Simulation summary

rock-salt TiN [Fm-3m] by DFT-PBE (remark: doubtful: it includes the strain energy of another functional's geometry) => formation energy -1.73 eV per atom [lab value: formation enthalpy = -336.4 kJ/mol (298 K, nonstoichiometric compound)]
PdAu [Pm-3m, #221] by MACE-MPA-0 (machine-learned potential) => formation energy -0.07 eV per atom